Computed values

Crystal & Space group & System & Method & Result \\
\hline
rhombohedral MoSeTe & R3m & +1.2% biaxial strain in the (0001) plane & DFT (LDA) & strain energy 3.672 meV atom⁻¹; average in-plane stress (tensile positive) 2.193 GPa \\
orthorhombic GeSnO$_4$ & Cmmm & +3% uniaxial strain along [010], other dimensions held & DFT (LDA) & strain energy 12.08 meV atom⁻¹; uniaxial stress σ (positive in tension) 11.92 GPa \\